DFT results

Calculations on B at an interstitial site in Si-I (charge state +1, C_3v symmetry) with DFT-r2SCAN yield a minimum B-Si bond distance at the defect in the 64-site cell with one k-point of 2.010 Å and a net μ_spin of 0 μB.